With r2SCAN meta-GGA, we obtain for the fault with slip vector ½ × 1/6[11-2] on (111) in a random fcc Cu0.75Ag0.25 alloy (before any segregation) (remark: not checked against measurements) a generalized stacking fault energy of 128 mJ/m².